Simulation summary

Calculations on the RbPtO6I(11-20) surface [P312, No. 149] (7.8 Å film) with vdW-DF2 yield a conduction band minimum below the vacuum level of 5.17 eV. With PET-MAD-S 1.6 (machine-learned potential), we obtain for BaAg2Ga3 [P6/mmm, No. 191] a volume of 21.5 A^3/atom. With MS-PBEl, we obtain for zinc on the platinum site (Zn_Pt) (next to 8 Al, 2 Cu and 1 Pt) in Pt2NiCuAl6 [Cm, No. 8] (1 in 6) an electronic DOS in a window of about ±0.4 eV centered on the Fermi energy of 0.205 states/eV per atom. Calculations on cesium on the rubidium site (Cs_Rb) in Rb2PdCl4F2 [C2/m, No. 12] (1 in 8) with r²SCAN yield a theoretical maximum gap around the Fermi energy of 1.526 eV and a theoretical E_gap (HOMO-LUMO) of 1.526 eV.